{"compound": "InPdLi2", "space_group": "F-43m", "system": "-2% uniaxial strain along [111]", "method": "PET-OMat-S (machine-learned potential)", "energy relative to the unstrained cell [meV/atom]": 1.805, "uniaxial stress, positive in tension [GPa]": -1.825}